Simulation summary

- barium manganese tungsten oxide (BaMnWO6) (P312): PBEsol net magnetic moment 0.33 μB/atom
- ZrTiMo2N2 (Pm): r²SCAN theoretical band gap 0.00 eV
- Ga2Cu2Se3Te (C2), [100], [010] shear strain component = +1.2%: HSE06 mean distance to the nearest neighbour 2.455 Å, shortest distance from Ga to its first shell of neighbours 2.432 Å, longest distance from Ga to its first shell of neighbours 2.604 Å
- LiLuSTe (P3m1): rSCAN volume 25.6 Å³/atom
- GaAl2N3 (Imm2), +1.5% uniaxial strain along [001]: PBEsol static dielectric constant 9.0
- sodium silver chloride (Na2AgCl3) (Immm), (001) biaxial strain, ε = -1%: PBEsol+D3(BJ) (remark: without LO-TO splitting) highest zone-center phonon frequency 250 cm-1
- HgBa2AsSb (P21/m): HSE06 bulk modulus 28 GPa
- sodium rhodium sulfide (NaRhS2) (R-3m): HISS bulk modulus 78 GPa
- intermetallic HfAu2 (I4/mmm): r²SCAN density 17.27 g/cm³, mean distance to the nearest neighbour 2.897 Å, lattice constant a 3.554 Å, lattice constant c 8.714 Å, mean distance from the Hf site to its 12 nearest neighbours 3.013 Å; vs expt.: a = 3.527, c = 8.663 Å (MoSi2 type)
- Ti2W2S7Se (P3m1), (0001) biaxial strain, ε = +1.5%: rVV10 lowest optical phonon at the zone centre (negative if imaginary) 12.92 cm⁻¹
- L12 Pt3Ti, ε_[111] = -2%, uniaxial: HSE06 lowest optical phonon at the zone centre (negative if imaginary) 97.72 cm⁻¹
- famatinite Cu3SbS4 (I-42m): r2SCAN+D4 formation energy -0.37 eV/atom; vs expt.: formation enthalpy = -200 kJ/mol (298 K, EMF)
- Nb2Ni (I4/mcm), +0.8% biaxial strain in the (100) plane: PBEsol (remark: without LO-TO splitting) highest zone-center phonon frequency 306 cm-1
- mercuric selenide (Pnma), -2.25% equibiaxial strain in (100), other strain components zero: HSE06+D3(BJ) theoretical band gap 0.77 eV; vs expt.: unstrained HgSe (F-43m): band gap = 0.0 eV (zero-gap material)
- intermetallic MgLuYAl (F-43m): r²SCAN density of states within about 0.2 eV of the Fermi level 0.505 states/eV per atom, mean Fermi velocity 4.573 10⁵ m/s, shear modulus (Hill average) 40.19 GPa, Young's modulus (Hill average) 98.54 GPa, elastic constant C11 83.96 GPa, elastic constant C12 47.96 GPa
- tetragonal strontium dicarbide (I4/mmm), (110) biaxial strain, ε = -1.2%: HSE06 theoretical smallest direct gap 3.776 eV, energy relative to the unstrained cell 2.780 meV/atom, mean in-plane stress, positive in tension -1.940 GPa
- intermetallic Mg2LaPt2 (I4/mmm): PET-OMat-S (machine-learned potential) elastic constant C44 14.72 GPa, Poisson's ratio (Hill average) 0.385, longitudinal speed of sound in a polycrystal 3.524 km/s, transverse speed of sound in a polycrystal 1.524 km/s, elastic Debye temperature 184.5 K
- intermetallic Rh3Pt (Pm-3m): HSE06 (remark: doubtful: it includes the strain energy of another functional's geometry) formation energy -0.01 eV/atom
- AlGa3N4 (P-43m): PBEsol volume 11.1 Å³/atom
- ZrSiCSn (P3m1): r²SCAN formation energy 0.45 eV/atom
- LaCl2I (R-3m): rVV10 bulk modulus 30 GPa
- VRu5 (Cmmm), on the lattice of VNi5: HSE06 theoretical band gap 0.00 eV
- strontium trisulfide (Aea2): PBEsol lowest optical phonon at the zone centre (negative if imaginary) 38.04 cm⁻¹
- Zr2Co2Zn (C2/m): r²SCAN lattice constant a 8.424 Å, lattice constant b 5.194 Å, lattice constant c 4.069 Å, density 7.789 g/cm³, mean distance to the nearest neighbour 2.467 Å, mean distance from Zn to its 4 nearest neighbours 2.487 Å